At the PBE+D3(BJ) level, tetragonal SiS2 (space group #137) shows a conduction-band effective mass of 0.38 m₀. At the DFT (PBE) level, YAl3PN3 (space group Cm) shows a conduction-band effective mass of 0.34 m₀. At the rVV10 level, a sheet of monoclinic Bi3SbSeTe5 (space group #8) (1L) shows a conduction-band effective mass of 0.09 m₀. According to DFT (r2SCAN), trigonal HfTi2SnO8 (space group #156) (remark: doubtful) has a conduction-band effective mass of 4.83 m₀. At the DFT (PBEsol) level, monoclinic Ca4Hf3ZrS12 (space group #6) shows a conduction-band effective mass of 0.47 m₀. According to DFT (PBE), rhombohedral ScAlO3 (space group #148) has a conduction-band effective mass of 2.67 m₀. According to PBEsol+D3, CsRbTl2Cl6 (space group F-43m) has a conduction-band effective mass of 0.29 m₀. At the rev-vdW-DF2 level, rhombohedral GeBiSbTe4 (space group #160) shows a conduction-band effective mass of 0.09 m₀. At the DFT-LDA level, monoclinic Mg2Hg3ZnTe6 (space group #8) shows a conduction-band effective mass of 0.04 m₀. According to SCAN, orthorhombic Pb4Zr2HfTiO12 (space group #38) has a conduction-band effective mass of 0.32 m₀. At the optB86b-vdW level, a sheet of 3R-MoS2 (space group R3m) (1 layer) shows a conduction-band effective mass of 0.48 m₀. According to DFT (r2SCAN), MgSn4GeO6 (space group Pmm2) has a conduction-band effective mass of 0.41 m₀.